Simulation summary

crystal & case & theory & remark & result \\
\hline
amorphous-phase ZrO2 & reaction Zr-O + CH3OH → Zr-OCH3 + H-O of one molecule with one Zr-O bond, in the product state for one representative 2.05 Å Zr–O bond, attacked Zr initially coordinated by 6 O, leaving O by 3 Zr at 99° and 125° to that bond & r2SCAN+rVV10 & a learned potential made the glass; other bonds change too; the molecule splits at another bond first & d(Zr–O) between the attacked and leaving atoms 3.52 angstrom; internuclear distance r between the attacked zirconium and the oxygen of the attacking molecule 2.16 angstrom; interatomic distance between the reacting molecule's O and the migrating H 4.83 angstrom; distance of the transferred hydrogen atom from the leaving oxygen atom 0.97 angstrom \\
a-Zr$_{2}$Al$_{2}$O$_{7}$ & reaction Zr-O + H2 → Zr-H + H-O of one molecule with one Zr-O bond, at one 2.12 Å bond picked for a low transition state, with the attacked Zr bonded to 6 O, and the leaving O to 2 Al and 1 Zr at angles of 108° and 130° to the bond, at the transition state & r2SCAN+rVV10 & a learned potential made the glass; the attacked bond doesn't fully break & d(Zr–O) between the attacked and leaving atoms 2.27 angstrom; interatomic distance from the attacked Zr center to the attacking H of the reacting molecule 2.25 angstrom; H(attacking)–H(transferred) distance 1.18 angstrom; distance of the transferred hydrogen atom from the leaving oxygen atom 1.11 angstrom \\